compound & case & functional & remark & reaction energy of the ligand's uptake [eV] \\
\hline
ZrF$_4$ (amorphous) & reaction Zr(OCH3)* + F* + CH3OH(g) → Zr(OCH3)2* + HF(g) at a top Zr atom (originally bonded to 6 F), 1.39 nm² cell & HSE06-D3(BJ)//r²SCAN+rVV10 & not checked against measurements; one site of one small amorphous model & 0.12 \\
GaN(0001) with three Cl for every four top Ga atoms & reaction Ga(dmae)* + Cl* + Hdmae(g) → Ga(dmae)2* + HCl(g) (dmae = 2-dimethylaminoethoxide) at a top Ga atom (originally bonded to 3 N and 2 Cl), 1.05 nm² cell & r²SCAN+rVV10 & not checked against measurements; a state may be metastable; crowded by its periodic images; the polar slab has an unscreened field & 0.44 \\
LaCl3(10-10) & reaction La(dmae)2* + Cl* + Hdmae(g) → La(dmae)3* + HCl(g) (dmae = 2-dimethylaminoethoxide) at a top La atom (originally bonded to 8 Cl), 1.96 nm² cell & rev-vdW-DF2//r²SCAN+rVV10 & not checked against measurements & 0.47 \\
fluorinated monoclinic ZrO2(-111), with 18.0 F per nm² & reaction ZrBr3* + F* + SiBr4(g) → ZrBr4* + SiFBr3(g) at a top Zr atom (originally bonded to 6 F; already out on the surface, 6.4 Å from its lattice site), in a rebuilt form of the surface, 1.33 nm² cell & RPBE//r²SCAN+rVV10 & not checked against measurements; a state may be metastable; the surface has many rebuilt forms, and lower ones may exist; the surface is metastable, as it has a lower form & 0.20 \\
α-PdCl2(110) & reaction Pd(NMe2)* + Cl* + HNMe2(g) → Pd(NMe2)2* + HCl(g) at a top Pd atom (originally bonded to 4 Cl), 1.55 nm² cell & HSE06-D3(BJ)//r²SCAN+rVV10 & not checked against measurements & 0.32 \\
bare anatase TiO2(101) & reaction Ti* + Hacnac(g) → Ti(acnac)* + H* (on O) (acnac = 4-iminopent-2-en-2-olate) at a top Ti atom (originally bonded to 5 O), 1.55 nm² cell & HSE06-D3(BJ)//r²SCAN+rVV10 & not checked against measurements; a state may be metastable & -1.47 \\
ScF$_3$(100) surface at a six-coordinate site & reaction ScBr2* + F* + HBr(g) → ScBr3* + HF(g) at a top Sc atom (originally bonded to 6 F), 1.62 nm² cell & HSE06-D3(BJ)//r²SCAN+rVV10 & not checked against measurements; a state may be metastable & 0.67 \\
bare β-Ga2O3(010) & reaction GaCl3(PEt3)* + PEt3(g) → GaCl3(PEt3)2* at a top Ga atom (originally bonded to 3 O), 1.37 nm² cell & ωB97M-V//r²SCAN+rVV10 & not checked against measurements; a state may be metastable; crowded by its periodic images; the surface is metastable, as it has a lower form & -0.51 \\